At the DFT (PBEsol) level, the (110) face of Nb<sub>3</sub>Ru<sub>4</sub>Al (space group P4/mmm) (slab thickness = 10.8 Å) shows an E<sub>surf</sub> of 2.35 J/m².
According to DFT (PBEsol), the (100) face of Sc<sub>6</sub>CN<sub>2</sub> (space group C2/m) (slab thickness = 20.6 Å) has an E<sub>surf</sub> of 1.31 J/m².
At the HSE06 hybrid DFT level, the (11-20) surface of MgLa2VO6 (space group R-3) (8.3 Å film) shows an E<sub>surf</sub> of 1.02 J/m².
According to vdW-DF-cx, the (110) face of PdCu<sub>2</sub>Al (space group F-43m) (slab thickness = 4.2 Å) (remark: doubtful: it includes the strain energy of another functional's geometry) has an E<sub>surf</sub> of 1.91 J/m².
According to HISS, the (100) face of LaNiCuSi<sub>2</sub> (space group I-4m2) (slab thickness = 4.1 Å) (remark: doubtful: it includes the strain energy of another functional's geometry) has an E<sub>surf</sub> of 1.54 J/m².
According to PET-MAD-S 1.6 (machine-learned potential), the (10-10) face of delafossite YCuO<sub>2</sub> (space group R-3m) (slab thickness = 6.1 Å) has an E<sub>surf</sub> of 1.75 J/m².
At the HSE03 level, the (100) face of NiAl<sub>2</sub> (space group I4/mmm) (slab thickness = 6.0 Å) (remark: doubtful: it includes the strain energy of another functional's geometry) shows an E<sub>surf</sub> of 1.57 J/m².
According to r2SCAN meta-GGA, the (11-20) surface of MgCd3STe3 (space group R3m) (6.7 Å film) has an E<sub>surf</sub> of 0.32 J/m².
According to r2SCAN meta-GGA, the (100) surface of Cs2AgCuBr6 (space group I4/mmm) (11.1 Å film) has an E<sub>surf</sub> of 0.18 J/m².
At the HSE06 hybrid DFT level, the (010) face of Y<sub>6</sub>As<sub>5</sub>Bi (space group C2/m) (slab thickness = 6.2 Å) (remark: doubtful: it includes the strain energy of another functional's geometry) shows an E<sub>surf</sub> of 1.61 J/m².
According to PET-OMat-S (machine-learned potential), the (11-20) surface of Ru2Co (space group P-6m2) (6.6 Å film) has an E<sub>surf</sub> of 2.87 J/m².
According to DFT (PBEsol), the (110) face of NaGaO<sub>2</sub> (space group I-42d) (slab thickness = 7.3 Å) has an E<sub>surf</sub> of 1.13 J/m².
According to DFT (PBEsol), the (010) face of La<sub>6</sub>NSe<sub>3</sub>S<sub>2</sub> (space group C2/m) (slab thickness = 6.1 Å) has an E<sub>surf</sub> of 0.97 J/m².
According to MACE-MPA-0 (machine-learned potential), the (001) face of Ti<sub>4</sub>NiAl<sub>7</sub> (space group Immm) (slab thickness = 18.0 Å) has an E<sub>surf</sub> of 1.77 J/m².
According to PET-OMAD-S+D3(BJ) (machine-learned potential), the (11-20) face of HgAs<sub>2</sub> (space group P-3m1) (slab thickness = 9.2 Å) has an E<sub>surf</sub> of 0.70 J/m².
According to SCAN+rVV10, the (010) face of Nb<sub>2</sub>TiC<sub>3</sub> (space group C2/m) (slab thickness = 14.0 Å) (remark: doubtful: it includes the strain energy of another functional's geometry) has an E<sub>surf</sub> of 3.68 J/m².
At the DFT-LDA level, the (100) face of Pu<sub>2</sub>Rh<sub>2</sub>In (space group P4/mbm) (slab thickness = 3.7 Å) (remark: doubtful: it includes the strain energy of another functional's geometry) shows an E<sub>surf</sub> of 1.61 J/m².
According to r2SCAN meta-GGA, the (010) face of AuAg<sub>3</sub> (space group C2/m) (slab thickness = 8.6 Å) has an E<sub>surf</sub> of 1.08 J/m².
According to r2SCAN meta-GGA, the (110) surface of Ti3VCo4 (space group P4/mmm) (4.1 Å film) (remark: doubtful) has an E<sub>surf</sub> of 2.30 J/m².
At the PET-OMat-S (machine-learned potential) level, the (110) face of HfAu<sub>2</sub>Zn (space group Fm-3m) (slab thickness = 4.6 Å) shows an E<sub>surf</sub> of 1.05 J/m².
At the r2SCAN+rVV10 level, the (11-20) face of Rh<sub>4</sub>Co (space group R-3m) (slab thickness = 5.3 Å) (remark: doubtful: it includes the strain energy of another functional's geometry) shows an E<sub>surf</sub> of 2.83 J/m².
At the HSE06 hybrid DFT level, the (10-11) surface of Ti6Ni7 (space group R-3m) (12.1 Å film) (remark: doubtful: it includes the strain energy of another functional's geometry) shows an E<sub>surf</sub> of 2.53 J/m².
According to DFT-LDA, the (100) face of Zn<sub>6</sub>S<sub>5</sub>Se (space group C2) (slab thickness = 11.5 Å) (remark: doubtful: it includes the strain energy of another functional's geometry) has an E<sub>surf</sub> of 0.63 J/m².
At the vdW-DF3-opt1 level, the (010) face of La<sub>2</sub>PdGe<sub>2</sub> (space group C2/m) (slab thickness = 4.4 Å) (remark: doubtful: it includes the strain energy of another functional's geometry) shows an E<sub>surf</sub> of 1.25 J/m².
At the r2SCAN meta-GGA level, the (10-10) face of Mg<sub>6</sub>In<sub>2</sub>Ga (space group P-62m) (slab thickness = 20.8 Å) shows an E<sub>surf</sub> of 0.68 J/m².
At the HSE12s level, the (0001) surface of Ta2Nb5 (space group R-3m) (13.3 Å film) (remark: doubtful: it includes the strain energy of another functional's geometry) shows an E<sub>surf</sub> of 2.95 J/m².
According to SG4, the (100) face of shcherbinaite (V<sub>2</sub>O<sub>5</sub>) (slab thickness = 7.1 Å) (remark: doubtful: it includes the strain energy of another functional's geometry) has an E<sub>surf</sub> of 0.41 J/m².
At the DFT (PBEsol) level, the (010) face of Rh<sub>6</sub>NiAl<sub>5</sub> (space group Cmmm) (slab thickness = 12.6 Å) shows an E<sub>surf</sub> of 2.25 J/m².
According to rev-vdW-DF2, the (110) face of ordered PbS<sub>0.6</sub>Se<sub>0.4</sub> (space group I4/mmm) (slab thickness = 9.0 Å) (remark: doubtful: it includes the strain energy of another functional's geometry) has an E<sub>surf</sub> of 0.41 J/m².
At the r2SCAN meta-GGA level, the (010) face of SrLaCuTe<sub>3</sub> (space group P2<sub>1</sub>/m) (slab thickness = 8.7 Å) shows an E<sub>surf</sub> of 0.54 J/m².
According to DFT (PBEsol), the (010) face of Tb<sub>2</sub>Fe<sub>2</sub>CSi<sub>2</sub> (space group C2/m) (slab thickness = 5.8 Å) has an E<sub>surf</sub> of 2.44 J/m².
According to HSE06 hybrid DFT, the (10-10) face of HfZr<sub>2</sub>C<sub>3</sub> (space group P-3m1) (slab thickness = 11.4 Å) (remark: doubtful: it includes the strain energy of another functional's geometry) has an E<sub>surf</sub> of 4.07 J/m².